Calculated properties

| crystal | case | method | remark | core-level Si 2p3/2 binding-energy shift (relative to Si bonded to 3 H and N in gaseous SiH3(NiPr2)) [eV] | initial-state part of the Si 2p3/2 shift (relative to Si bonded to 3 H and N in gaseous SiH3(NiPr2)) [eV] | final-state (screening) part of the Si 2p3/2 shift (relative to Si bonded to 3 H and N in gaseous SiH3(NiPr2)) [eV] |
|---|---|---|---|---|---|---|
| α-quartz SiO2(0001) with 9.7 geminal silanols per nm² | Si atom (in SiH3; bonded to 3 H, and to O of the surface) of the adsorbed product of the step O-H* + SiH3(NiPr2) → O-SiH3* + HNiPr2, coverage 0.70 per nm² | r2SCAN ΔSCF on r2SCAN+rVV10 geometries | not checked against measurements; the product may have lower forms | 0.95 | 1.29 | -0.34 |